formula & symmetry & system & functional & remark & EA [eV] \\
\hline
LiCl2 & P-1 & (100) surface, 14.0 Å film & r2SCAN meta-GGA & - & 4.2 \\
ordered MoS$_{0.5}$Se$_{0.5}$Te & - & neutral vacancy on the selenium sublattice in a sheet, cell size N$_{atoms}$ = 36 & r2SCAN meta-GGA & doubtful & 4.4 \\
K2SCl6 & C2/m & (110) surface, 11.1 Å film & HSE06 hybrid DFT & - & 3.7 \\
cesium sodium telluride (Cs$_3$NaTe$_4$) & Immm, no. 71 & (010) slab, 6.5 Å slab & DFT (PBEsol) & - & 1.9 \\